First-principles data

Q: What does PBEsol give for In8AsO8 (space group Fm-3m)?
A: The crystal density is 6.39 g/cm3, the ΔE vs. competing phases is 181 meV atom⁻¹ and the total density of states (TDOS) at EF is 0.38 per eV per atom.

Q: What does phonons at Γ and the response to a field (r2SCAN+rVV10) give for RbIn5Te8 (space group I-4m2) (temperature: 600, bands: hse06, carriers: holes, doping: 19)?
A: The relative permittivity εr (static, AMSET input) is 14.3 and the effective polar phonon energy is 10 meV.

Task: estimate the r²SCAN result for the (20-1) surface of X2-Y2SiO5 (space group C2/c).
Answer: ionization potential (IP) 6.56 eV

Q: What does r²SCAN give for Li2ScTiB6 (space group P-6m2)?
A: The crystal density is 2.81 g/cm3, the ΔE vs. competing phases is 24 meV atom⁻¹, the cohesive energy is 5.58 eV/atom and the total density of states (TDOS) at EF is 0.24 per eV per atom.